Computed values

1. RaBi2O6 [P-31m]: HSE06 hybrid DFT calculated least direct gap 2.69 eV, calculated band gap with spin-orbit coupling 2.61 eV, calculated least direct gap with spin-orbit coupling 2.61 eV
2. Ni(HSeO₃)₂·4H₂O [C2/c, no. 15]: r2SCAN+U+rVV10 calculated least direct gap 4.70 eV
3. Sr5O(AsO4)3 [P63/m]: r2SCAN meta-GGA calculated least direct gap 1.93 eV
4. Ca2Cr3O8 [P-1]: HSE06 hybrid DFT calculated least direct gap 2.12 eV
5. Al₂Cs₃F₉ [P6₃/mmc, no. 194]: r2SCAN meta-GGA calculated least direct gap 8.11 eV
6. Na2RuBr6 [P21/c]: HSE06 hybrid DFT calculated least direct gap 1.68 eV
7. Sc₃KCs₂F₁₂ [R3̄m, no. 166]: HSE06 hybrid DFT calculated least direct gap 8.86 eV, calculated band gap with spin-orbit coupling 8.83 eV
8. C₁₉H₁₉FeN [P2₁, no. 4]: HSE06 hybrid DFT calculated least direct gap 4.51 eV, calculated band gap with spin-orbit coupling 4.46 eV